Calculated properties

A15 AlMo3 (No. 223), Si atom occupying an Al lattice site, 1 in 8 by r2SCAN-L (remark: doubtful: it includes the strain energy of another functional's geometry) → ΔE_sub -0.09 eV
Co3Pt2Ni4, (100) film, about 11 Å thick (on the ordered crystal's own axes) by DFT-HSE06 → net magnetic moment μ 1.18 μ_B/atom
Mg2SiO4 (Cmc21), Ru substituting for Si, 1 in 6 by DFT-r2SCAN → ΔE_sub 5.26 eV
Ni2PtZn3Zr3 (No. 189) by SevenNet-0 (machine-learned potential) → bulk elastic modulus 140 GPa
CTaTi (No. 160) by DFT-r2SCAN → unit-cell parameter a 6.109 Å, lattice parameter c 15.00 Å
AgAl3Ge2Y3 (No. 189) by DFT-HSE06 (remark: doubtful: it includes the strain energy of another functional's geometry) → heat of formation -0.70 eV per atom
Ga5Ge(010) surface (No. 65), 17.9 Å film by DFT-r2SCAN → average nearest-neighbor distance 2.750 Å, extent of the slab's atomic coordinates along the surface normal 15.79 Å, minimum atomic pair distance r_min 2.730 Å
GaPd2Sr2 (No. 43) by DFT-PBEsol → electronic DOS in a window of about ±0.2 eV centered on the Fermi energy 0.527 states/eV per atom, Hill-averaged shear modulus GH 24.91 GPa, E_VRH 65.05 GPa, Voigt-Reuss-Hill Poisson ratio ν_VRH 0.305, polycrystalline longitudinal elastic wave velocity vl 3.710 km s⁻¹, S-wave velocity of the polycrystalline material 1.964 km s⁻¹
Al3CoCuHf3Rh (No. 174), neutral antisite Cu on the Hf sublattice, 27-atom cell, from the pure elements by PET-MAD-S 1.6 (machine-learned potential) → defect formation enthalpy ΔHf 2.14 eV
InRh3 (No. 194) by AM05 → electronic DOS in a window of about ±0.4 eV centered on the Fermi energy 1.052 states/eV per atom
tetragonal YOCl (P4/nmm), neutral Cl vacancy, 24-atom cell by DFT-r2SCAN → total spin magnetic moment of the cell 1 μ_B, largest local spin magnetic moment μ_spin 0.066 μ_B
Ag5Pt5Sr2 (No. 47), Ni atom occupying a Pt lattice site (next to 5 Ag and 3 Pt), 1 in 10 by SevenNet-l3i5 (machine-learned potential) → ΔE_sub 0.84 eV
Ge2O7Sb2 (No. 12) by revTPSS → electron effective mass m* 0.47 m₀
HfMo4N8W3 (No. 6), C atom occupying a N lattice site (site 5 of 8), 12.5% C by SCAN → electronic DOS in a window of about ±0.4 eV centered on the Fermi energy 0.354 states/eV per atom
AgTi4Zn(110) surface (No. 123), 8.3 Å film by r2SCAN+SOC (remark: doubtful: it includes the strain energy of another functional's geometry) → surface energy per unit area 2.10 J/m2
Pd3Sc2Zr(110) surface (No. 123), 6.8 Å film by DFT-PBEsol → surface energy per unit area 1.41 J/m2
GeIr4Si3Y2 (No. 115), neutral native Si interstitial, 30-atom cell by HSE03 → electronic DOS in a window of about ±0.4 eV centered on the Fermi energy 0.328 states/eV per atom
AgCo3NbNi (No. 160) by DFT (LDA) → calculated electronic band gap 0.00 eV
Ba2NH (barium nitride hydride) (No. 164), (11-20) facet, 7.7 Å film by DFT-r2SCAN → E_vac − E_CBM 0.92 eV
AlHf8(101) surface (No. 139), 7.8 Å film by DFT-r2SCAN → average nearest-neighbor distance 2.932 Å, extent of the slab's atomic coordinates along the surface normal 6.147 Å, minimum atomic pair distance r_min 2.914 Å
At4Ta (No. 12), Te atom occupying an At lattice site (site 3 of 3), 1 in 24 by HSE06+D3(BJ) → calculated largest spacing between adjacent energy levels near the Fermi level 0.434 eV, calculated E_LUMO − E_HOMO 0.000 eV
As3In7Sb4 (No. 12), Hg atom occupying an In lattice site (next to 1 As and 5 Sb), 1 in 21 by DFT-PBEsol → ΔE_sub 0.28 eV
AgAl2Zr2 (No. 127), neutral antisite Ag on the Al sublattice, 40-atom cell, from the pure elements by DFT-r2SCAN → defect formation enthalpy ΔHf 1.34 eV
Mg3V2O8 (magnesium orthovanadate) (No. 64), Ga atom occupying a Mg lattice site (site 2 of 2), 1 in 6 by r2SCAN+SOC → total spin magnetic moment of the cell 1 μ_B, largest local spin magnetic moment μ_spin 0.440 μ_B, maximum absolute m_orb over all atomic sites 0.007 μ_B
LaNi3Pt2 (No. 191) by r2SCAN+rVV10 → electronic DOS in a window of about ±0.4 eV centered on the Fermi energy 0.778 states/eV per atom, spin polarization P close to the Fermi level -44.69 %, largest local spin magnetic moment μ_spin 0.627 μ_B
BeGePAs (I212121), neutral P vacancy, 64-atom cell by DD-r2SCANH (remark: doubtful) → calculated largest spacing between adjacent energy levels near the Fermi level 0.573 eV
SrPO3F (strontium monofluorophosphate) (No. 14), neutral native O interstitial, 24-atom cell, from the pure elements by DFT (LDA) (remark: doubtful: it includes the strain energy of another functional's geometry) → defect formation enthalpy ΔHf 1.60 eV
Ag2Ca (No. 74), Y atom occupying a Ca lattice site, 1 in 8 by DFT (LDA) → electronic DOS in a window of about ±0.4 eV centered on the Fermi energy 0.458 states/eV per atom
TiMoS2Se2 (P3m1), neutral Mo vacancy, 24-atom cell by r2SCAN+D3(BJ) (remark: doubtful: the cell, or its vacuum, may be too small for this result) → mean outward relaxation of the nearest neighbours around the defect 0.052 Å, maximum atomic displacement in the host lattice 0.485 Å
La5P4Sb(100) surface (No. 12), 18.6 Å film by DFT-r2SCAN → surface energy per unit area 1.42 J/m2
S4ScTa (No. 10) by r2SCAN+D3(BJ) → unit-cell parameter a 5.755 Å, lattice parameter b 3.535 Å, lattice parameter c 6.211 Å
Li3Ag2O4 (C2/m) by AM05 → volume 11.1 Å3/atom